First-principles data

With PET-OMAD-S (machine-learned potential), we obtain for ordered K0.25Na0.75MgSb (space group I4mm) a volume of 28.1 Å³ per atom. Calculations on the titanium aluminum germanide Ti3AlGe (space group Pm-3m) with PBE yield a Poisson's ratio (Hill average) of 0.325. With PBEsol, we obtain for the hafnium tantalum tungsten nitride Hf2TaWN2 (space group P4mm) a lowest optical phonon at the zone centre (negative if imaginary) of 69.52 cm⁻¹. Calculations on Au2PdSn (space group P-6m2) with PBEsol yield a density of states within about 0.2 eV of the Fermi level of 0.473 states/eV per atom, a Drude plasma energy (mean over directions) of 6.367 eV, a Drude plasma energy (in the basal plane) of 6.491 eV, a Drude plasma energy (along c) of 6.110 eV, a resistivity times mean free path, ρλ (mean over directions) of 10.42 10⁻¹⁶ Ω m² and a resistivity times mean free path, ρλ (in the basal plane) of 10.44 10⁻¹⁶ Ω m².